Computed values

We ran r²SCAN with HSE06 band edges on the zirconium disilicide/boron phosphide (001) contact (remark: this method failed a lab check: a barrier's change between two contacts on one III–V crystal; this method failed a lab check: a barrier's change between two nitrides or other such compounds on Si or Ge) and found that its electron barrier is 1.37 eV and its hole barrier is 0.58 eV.

We ran r²SCAN with hybrid band edges on amorphous Tm0.9Ta0.1O1.6/gallium nitride (remark: a learned potential made the glass; this method failed a lab check: barrier for electrons; 4f levels left out) and found that its electron barrier is 1.487 eV.

When 1L WSSe (Se side down) on an iridium oxide (110) electrode is calculated with r²SCAN+rVV10 with HSE06 band edges (remark: this method failed a lab check: a barrier's change between two contacts, against spectra), the electron barrier is 1.865 eV and the hole barrier is 0.065 eV.

When the scandium monosilicide/silicon (100) contact, with Se segregated at the interface is calculated with r²SCAN with HSE06 band edges (remark: this method failed its lab check), the electron barrier is 0.28 eV and the hole barrier is 0.84 eV.

When orthorhombic SrSn (111) deposited on tetragonal Ba2HfS4 (110) is calculated with r²SCAN+rVV10 with HSE06 band edges (remark: this method failed a lab check: a barrier's change between two metals on one substrate), the electron barrier is -0.50 eV and the hole barrier is 2.12 eV.

When hexagonal tantalum disilicide (10-11) deposited on monoclinic indium niobate (010) is calculated with r²SCAN+rVV10 with HSE06 band edges (remark: this method failed a lab check: a barrier's change between two metals on one substrate), the electron barrier is 0.78 eV and the hole barrier is 4.09 eV.

We ran r²SCAN with HSE06 band edges on VNi2Ga on GaN(000-1) (remark: this method failed its lab check) and found that its electron barrier is 0.86 eV and its hole barrier is 2.29 eV.

When monoclinic niobium triselenide (10-1) deposited on trigonal samarium oxysulfide (0001) is calculated with r²SCAN+rVV10 with HSE06 band edges (remark: this method failed a lab check: a barrier's change between two metals on one substrate; 4f levels left out), the electron barrier is 2.70 eV and the hole barrier is 1.23 eV.

When the BePd/Ga2AsP (110) contact is calculated with r²SCAN with HSE06 band edges (remark: this method failed its lab check), the electron barrier is 1.03 eV and the hole barrier is 0.78 eV.

We ran r²SCAN with HSE06 band edges on the Hf4CuSi4/silicon (100) contact (remark: this method failed its lab check) and found that its electron barrier is 0.43 eV and its hole barrier is 0.69 eV.

When Pm-3n Mo3Ga(110) on Pm-3m BaSnO3(110) is calculated with r²SCAN+rVV10 with HSE06 band edges (remark: this method failed a lab check: a barrier's change between two metals on one substrate), the electron barrier is -0.52 eV and the hole barrier is 3.10 eV.

We ran r²SCAN+rVV10 with HSE06 band edges on orthorhombic V2B3 (010) deposited on cubic aluminum antimonide (110) (remark: this method failed a lab check: a barrier's change between two metals on one substrate) and found that its electron barrier is 1.02 eV and its hole barrier is 0.54 eV.

We ran r²SCAN with HSE06 band edges on the hafnium nitride/AlGaAs2 (110) contact (remark: this method failed a lab check: a barrier's change between two contacts on one III–V crystal; this method failed a lab check: a barrier's change between two nitrides or other such compounds on Si or Ge) and found that its electron barrier is 0.88 eV and its hole barrier is 0.86 eV.

We ran r²SCAN with HSE06 band edges on TiSi2 on ZnSe(001) (remark: this method failed a lab check: a barrier's change between two contacts on one III–V crystal; this method failed a lab check: a barrier's change between two nitrides or other such compounds on Si or Ge) and found that its electron barrier is 0.80 eV and its hole barrier is 1.49 eV.

We ran r²SCAN with HSE06 band edges on the PdZn/α-Ga2O3 (11-20) contact (remark: this method failed its lab check) and found that its electron barrier is 1.55 eV and its hole barrier is 3.08 eV.

When amorphous Si0.9B0.1O1.19N0.51/4H-SiC is calculated with r²SCAN with hybrid band edges (remark: a learned potential made the glass; this method failed a lab check: barrier for electrons), the electron barrier is 2.782 eV.